Computed values

Compound  Space group  Case  Theory  Remark  log₁₀ D (D in m²/s) at 100 °C  log₁₀ D (D in m²/s) at 400 °C  log₁₀ D (D in m²/s) at 800 °C  Diffusion Ea (local Arrhenius slope, 400 °C) [eV]  Base-10 logarithm of the Arrhenius prefactor for diffusion in m²/s at 400 °C
IrO₂  P4₂/mnm  argon hopping between interstitial positions, in the (001) plane, where transport is slowest  RPBE + harmonic transition-state theory on rescaled r²SCAN geometries and vibrations  not checked against measurements; the small cell strains the saddle, raising its energy; most of the impurity would be trapped at vacancies, so a measured diffusivity would be lower  -34.9  -22.1  -16.2  2.12  -6.2